Simulation summary

Formula & Symmetry & System & Method & Mean atomic volume [Å³ per atom] \\
\hline
zinc-blende HfC & F-43m & - & PBE & 16.0 \\
ordered In$_{0.625}$Ga$_{0.375}$Se & P3m1, No. 156 & - & LDA & 26.4 \\
ordered Hf$_{0.2}$Ti$_{0.8}$Se$_2$ & P$\bar{3}$m1, No. 164 & (0001)-plane biaxial strain: -1.2% & PBE+D3(BJ) & 20.8 \\
K2 Na1 Ni2 O4 & C2/c, No. 15 & - & PBE+U & 17.1 \\
Ag2AuSn & Pm & - & MACE-MPA-0 (machine-learned potential) & 19.5 \\
LaAl2B & P6222 & +2% uniaxial strain along [11-20] & PBE & 18.9 \\
ordered Ga$_{0.5}$Al$_{0.5}$P$_{0.75}$As$_{0.25}$ & Pm, No. 6 & - & PBE+D3(BJ) & 21.1 \\
Si2GeSn & Pmm2 & +1% uniaxial strain along [001] & GFN1-xTB (tight binding) & 24.7 \\